First-principles data

Task: estimate the PBEsol result for orthorhombic AuNi₄Co₂Fe (Pmm2) (-2% isotropic strain within the (100) plane).
Answer: average DOS within approximately ±0.2 eV of the Fermi level 1.021 states/eV per atom, spin polarization near EF -67.44 %, largest single-site spin moment (m_max) 2.627 Bohr magnetons, strain energy 8.075 meV per atom and direction-averaged in-plane stress σip (positive for tension) -5.955 GPa

Task: estimate the PBEsol result for orthorhombic TaSi₃C₂Ge₂ (Cmm2).
Answer: average DOS within approximately ±0.2 eV of the Fermi level 0.403 states/eV per atom

Q: What does SCAN give for tetragonal AlHgSc₆C₂ (P4/mmm) (-2.25% isotropic strain within the (001) plane)?
A: The average DOS within approximately ±0.2 eV of the Fermi level is 0.506 states/eV per atom.

Task: estimate the PBE result for L12 Rh₃Nb.
Answer: average DOS within approximately ±0.2 eV of the Fermi level 0.606 states/eV per atom and mean Fermi speed 5.033 10⁵ m/s

Task: estimate the LDA result for trigonal TiSnS₃Se (P3m1) (at 6 GPa).
Answer: average DOS within approximately ±0.2 eV of the Fermi level 0.455 states/eV per atom

Q: What does r²SCAN give for hexagonal Y₂La₂Si₃ (P-6m2) (at 1.5 GPa)?
A: The average DOS within approximately ±0.2 eV of the Fermi level is 0.967 states/eV per atom.

Task: estimate the PBEsol result for rhombohedral NiRuSi₄ (R-3m) (at 4.5 GPa).
Answer: average DOS within approximately ±0.2 eV of the Fermi level 0.338 states/eV per atom

Q: What does PBE give for Ta7Nb (Im-3m)?
A: The average DOS within approximately ±0.2 eV of the Fermi level is 1.406 states/eV per atom, the G_Hill is 58.76 GPa, the polycrystalline Young's modulus (Hill) is 159.9 GPa, the C11 is 257.6 GPa, the C12 is 159.0 GPa and the C44 is 66.09 GPa.